Simulation summary

crystal & case & method & remark & energy gained by binding F, relative to interstitial F 5.3 Å into a-SiO$_{2}$, for E$_{F}$ at the Si$_{0.75}$Ge$_{0.25}$ valence-band edge [eV] & binding energy of F relative to an interstitial F 5.3 Å into the amorphous SiO$_{2}$, E$_{F}$ at the Si$_{0.75}$Ge$_{0.25}$ midgap (positive = bound) [eV] \\
\hline
V_O+F near the SiO$_{2}$/Si$_{0.75}$Ge$_{0.25}$(001) interface, with the Si$_{0.75}$Ge$_{0.25}$ strained to Si & 0.4 Å deep in a-SiO$_{2}$, measured from interface 1 & HSE & one site in one model; not checked against measurements & 1.83 & 0.92 \\